[rev-vdW-DF2] an adatom of Cs on free-standing monolayer 2H-MoS2 (remark: depends on the cell's size; not checked against measurements): formation enthalpy of the neutral defect with respect to bcc Cs = -1.26 eV